Computed values

Formula, Symmetry, System, Functional, Remark, Defect formation energy [eV]
TiNi2Ga, P4/mmm, "neutral Ni-on-Ti antisite, 32-atom cell, from the pure elements", SevenNet-l3i5 (machine-learned potential), -, 0.3
Cd3Mg3Se4Te2, #156, "neutral Cd_Te (next to 4 Cd), 48-atom host supercell, chemical potentials taken from the elemental phases", HSE, doubtful: it includes the strain energy of another functional's geometry, 3.4
AlGaZnSc, #47, "neutral Al_Sc, 32-atom host supercell, chemical potentials taken from the elemental phases", GGA-PBEsol, -, 2.7
V2Nb3C2N3, #156, "neutral Va_C (next to 3 Nb and 3 V), 40-atom host supercell, chemical potentials taken from the elemental phases", HSE, doubtful: it includes the strain energy of another functional's geometry, 1.2
Pd3IrSc2Si4, #115, "neutral Si_Pd (5-fold site), 40-atom host supercell, chemical potentials taken from the elemental phases", HSE, doubtful: it includes the strain energy of another functional's geometry, 2.0
PdPtGe4, #166, "neutral Ge_Pd, 24-atom host supercell, chemical potentials taken from the elemental phases", r²SCAN, -, 1.9
Si8CGe7, Pmm2, "neutral Ge vacancy (site 3 of 5), 32-atom cell, from the pure elements", optPBE-vdW, doubtful: it includes the strain energy of another functional's geometry, 2.2
ordered InAs0.25Sb0.75, #2, "neutral In_Sb (site 2 of 2), 32-atom host supercell, chemical potentials taken from the elemental phases", SCAN+rVV10, doubtful: it includes the strain energy of another functional's geometry, -0.1
Zn3Ag4, #139, "neutral v_Ag (site 1 of 2), zinc-rich, 35 atoms/cell", optB88-vdW, doubtful: it includes the strain energy of another functional's geometry, 0.6
YF3, #165, "neutral v_F (next to 6 F and 3 Y), fluorine-rich, 24 atoms/cell", GGA-PBEsol, -, 6.2
Ga5ZnO8, #119, "neutral v_O (next to 4 Ga), 28-atom host supercell, chemical potentials taken from the elemental phases", GGA-PBEsol, doubtful: it relaxed to a cell whose proportions differ from the given one's by over 8%, 4.1
ordered In0.625Ga0.375Te, #139, "neutral v_Ga (site 2 of 2), 32-atom host supercell, chemical potentials taken from the elemental phases", vdW-DF2, doubtful: it includes the strain energy of another functional's geometry, 0.1
Ga5InAsSb5, #156, "neutral v_Sb (site 5 of 5), 36-atom host supercell, chemical potentials taken from the elemental phases", LDA, doubtful: it includes the strain energy of another functional's geometry, 1.8
Al6PdGe2, #157, "neutral v_Ge, 27-atom host supercell, chemical potentials taken from the elemental phases", r²SCAN-L, doubtful: it includes the strain energy of another functional's geometry, 0.3
Sr2AlGeAs, P-1, "neutral Sr vacancy (8-fold site), 30-atom cell, from the pure elements", rev-vdW-DF2, doubtful: it includes the strain energy of another functional's geometry, 3.4
Si4C3Ge, Pmc21, "neutral Ge vacancy, 32-atom cell, from the pure elements", r²SCAN+D3(BJ), -, 3.1
ordered Sn0.5Ge0.5Se0.5Te0.5, #6, "neutral Te_Sn, 32-atom host supercell, chemical potentials taken from the elemental phases", PET-OMat-S (machine-learned potential), -, 1.4
SnGePbSi5, #8, "neutral v_Sn, 32-atom host supercell, chemical potentials taken from the elemental phases", rev-vdW-DF2, doubtful: it includes the strain energy of another functional's geometry, 0.9
MoRh2Co, I4/mmm, "neutral Mo vacancy, 32-atom cell, from the pure elements", PET-OMat-S (machine-learned potential), -, 2.8
Mg3Pd12Ga, P4/mmm, "neutral N interstitial, 32-atom cell, from the pure elements", r²SCAN+rVV10, -, 1.2
SnAgBaNaS4, #82, "neutral v_Ba, 32-atom host supercell, chemical potentials taken from the elemental phases", revTPSS, doubtful: it includes the strain energy of another functional's geometry, 5.8
HfRu2In, P4/mmm, "neutral In-on-Hf antisite, 32-atom cell, from the pure elements", r²SCAN, -, 1.7
SnBaO3, #123, "neutral v_O (site 2 of 2), -3% biaxial (001) strain, 30-atom supercell, elemental reference states", AM05, -, 3.9
Hg2CdTe3, #25, "neutral v_Cd, 24-atom host supercell, chemical potentials taken from the elemental phases", r²SCAN-L, doubtful: it includes the strain energy of another functional's geometry, 2.2
GaCuPd2Sc4, #166, "neutral Cu_Ga, 32-atom host supercell, chemical potentials taken from the elemental phases", GGA-PBEsol, -, 0.8
ZrSc3Sb2, #115, "neutral Zr_Sc (5-fold site), 24-atom host supercell, chemical potentials taken from the elemental phases", vdW-DF3-opt2, doubtful: it includes the strain energy of another functional's geometry, 0.5
Sn2Pt3, #63, "neutral H_i, platinum-rich, 30 atoms/cell", GGA-PBEsol, -, 0.4
ordered In0.625Ga0.375As, #156, "neutral Ga_In (site 3 of 3), 32-atom host supercell, chemical potentials taken from the elemental phases", GGA-PBEsol, -, -0.2
ordered GeS0.25Te0.75, #8, "neutral v_S (site 1 of 2), 32-atom host supercell, chemical potentials taken from the elemental phases", optB86b-vdW, doubtful: it includes the strain energy of another functional's geometry, 2.3
AlZnPdBa, #160, "neutral Pd_Al, 32-atom host supercell, chemical potentials taken from the elemental phases", GGA-PBEsol, -, 0.0
ordered Cd0.8Hg0.2S0.4Se0.6, #8, "neutral v_Se (next to 3 Cd and 1 Hg), 30-atom host supercell, chemical potentials taken from the elemental phases", HSE, doubtful: it includes the strain energy of another functional's geometry, 2.3
alpha-VBiPbO5, -, "neutral Va_V, 32-atom host supercell, chemical potentials taken from the elemental phases", r²SCAN, -, 13.3